Computed values

r2SCAN meta-GGA gives triclinic CuDy2Ge4O12 (P-1, #2) a compression modulus of 103 GPa. r2SCAN meta-GGA gives MnCo2Ga4 (R-3m) a shear modulus of 69 GPa and a Young's modulus of elasticity of 179 GPa. r2SCANh gives Ba5Ta4O15 (P-3m1) a formation enthalpy of -3.33 eV/atom. r2SCAN+U predicts that Ba3CoO5 (I4/mcm) has an average volume per atom of 17.2 Å3/atom.